Crystal	System	Method	Remark	Equilibrium charge state for any Fermi level position in the Ge gap [e]
trivalent germanium center (three Ge-Ge back bonds) plus added fluorine near the (001) Ge/GeO2 boundary	at a depth of 1.5 Å in the Ge from interface 2	HISS	one site in one model; shallow levels aren't counted; a lower structure may be missing	0.00